Simulation summary

Formula; Symmetry; Method; Result; expt.
ordered Sb2Se2.25S0.75; P-1, triclinic; r²SCAN+rVV10; "calculated density 5.44 g/cm3; signed distance to the hull of all other phases (positive above) 3 meV per atom; cohesion energy 3.09 eV atom⁻¹"; -
FeCoB; Fmmm, orthorhombic; DFT (r2SCAN); "calculated density 7.87 g/cm3; signed distance to the hull of all other phases (positive above) 45 meV per atom; cohesion energy 5.41 eV atom⁻¹; N(E_F) 0.51 per eV per atom"; -
InAsS3; Cm, monoclinic; rev-vdW-DF2; "calculated density 4.37 g/cm3; signed distance to the hull of all other phases (positive above) 8 meV per atom"; -
tetragonal SrMoO4; -; DFT (r2SCAN); "calculated density 4.69 g/cm3; signed distance to the hull of all other phases (positive above) -256 meV per atom; cohesion energy 5.90 eV atom⁻¹"; density 4.662 g/cm³ (scheelite)
chalcopyrite MgSiN2; I-42d, tetragonal; DFT (r2SCAN); "calculated density 3.16 g/cm3; signed distance to the hull of all other phases (positive above) 33 meV per atom; cohesion energy 5.33 eV atom⁻¹"; MgSiN2 (Pna21): density 3140 kg/m³, or 3.14 g/cm³ (ceramic, 300 K)
TbMoB4; Pbam, orthorhombic; DFT (r2SCAN); "calculated density 7.76 g/cm3; signed distance to the hull of all other phases (positive above) -42 meV per atom"; -
Nb3MoO6; P1, triclinic; r²SCAN+U; "calculated density 6.72 g/cm3; signed distance to the hull of all other phases (positive above) 270 meV per atom; N(E_F) 0.05 per eV per atom"; -
Ga8As7N; F-43m, cubic; DFT (r2SCAN); "calculated density 5.39 g/cm3; signed distance to the hull of all other phases (positive above) 135 meV per atom; cohesion energy 3.32 eV atom⁻¹; N(E_F) 0.06 per eV per atom"; -
Fe5Al3; P4/mbm; DFT (r2SCAN); "calculated density 5.83 g/cm3; signed distance to the hull of all other phases (positive above) 154 meV per atom; cohesion energy 4.34 eV atom⁻¹; N(E_F) 0.45 per eV per atom"; -
Tl4V2O7; P-3m1; DFT (r2SCAN); "calculated density 7.20 g/cm3; signed distance to the hull of all other phases (positive above) -17 meV per atom; cohesion energy 4.74 eV atom⁻¹"; Tl4V2O7 (phase not stated): density 8.21 g/cm³ (292 K)
CrZrSe4; P3m1; r²SCAN+rVV10; "calculated density 5.40 g/cm3; signed distance to the hull of all other phases (positive above) 184 meV per atom; cohesion energy 4.39 eV atom⁻¹; N(E_F) 0.45 per eV per atom"; -
Ga2MoO6; P4_2/mnm, tetragonal; r²SCAN+rVV10; "calculated density 5.97 g/cm3; signed distance to the hull of all other phases (positive above) 53 meV per atom; cohesion energy 5.31 eV atom⁻¹"; -
ZnBe2Te3; Imm2, orthorhombic; DFT (r2SCAN); "calculated density 5.27 g/cm3; signed distance to the hull of all other phases (positive above) 11 meV per atom; cohesion energy 3.14 eV atom⁻¹"; -
Fe3B2; P4/mbm, tetragonal; revTPSS; "calculated density 7.40 g/cm3; N(E_F) 0.67 per eV per atom"; -
CaLuMn4Si4; P4/mmm, tetragonal; DFT (r2SCAN); "calculated density 5.43 g/cm3; signed distance to the hull of all other phases (positive above) 21 meV per atom; cohesion energy 4.33 eV atom⁻¹; N(E_F) 0.55 per eV per atom"; -
Cu2HgGeSe2S2; C2, monoclinic; r²SCAN+rVV10; "calculated density 6.10 g/cm3; signed distance to the hull of all other phases (positive above) 20 meV per atom; cohesion energy 3.41 eV atom⁻¹"; -